Computed values

At the r²SCAN + SOC level, electrons in HgGeTe (P3m1) (remark: The undoped crystal's own electrons and holes change the coefficient by 10 μV/K or more up to 10²¹ per cm³ at 300 K, up to 10²¹ at 600 K and up to 10²¹ at 900 K, and the second set's often at heavier doping and lower temperature too. Those values hang on the overlap, and on giving electrons and holes the same relaxation time. r2SCAN can close a real gap. HSE06 gives these bands no gap) shows a S at carrier concentration 1e+18 cm⁻³ and T = 300 K of -6 μV K⁻¹, a S at carrier concentration 1e+19 cm⁻³ and T = 300 K of -6 μV K⁻¹, a S at carrier concentration 1e+20 cm⁻³ and T = 300 K of -6 μV K⁻¹ and a S at carrier concentration 1e+21 cm⁻³ and T = 300 K of -5 μV K⁻¹.